## Sc2InN3 (scandium indium nitride) (space group Pmmm), Al incorporated on the In sublattice (Al_In), 1 in every 4 substituted
PBEsol results
ΔE_sub: -2.67 eV

## Ti5Se4 (titanium selenide) (space group I4/m), In incorporated on the Ti sublattice (In_Ti) (12-fold site), 1 in every 15 substituted
SevenNet-0 (machine-learned potential) results
ΔE_sub: 1.72 eV

## Sr2SbSnAs (space group P-1), Ge incorporated on the As sublattice (Ge_As), 1 in every 6 substituted
HSE06 results
remark: doubtful: it includes the strain energy of another functional's geometry
ΔE_sub: 2.11 eV

## BaPd2P (space group I41/amd), Zn substituting for Pd, 1 in 16
r²SCAN results
ΔE_sub: 0.29 eV